| compound | symmetry | system | method | result |
|---|---|---|---|---|
| Zr₃S₄Se₂ | C2/m, #12 | sheet, 2 layers | PBE+D3(BJ) | theoretical min. direct gap 0.813 eV |
| ZrTi₂N₃ | Immm, #71 | (001)-oriented surface, 13.8 Å film | r2SCAN | average nearest-neighbor distance ⟨d_NN⟩ 2.110 Å; film thickness measured between the outermost atomic centers 12.30 Å; minimum interatomic distance 2.020 Å |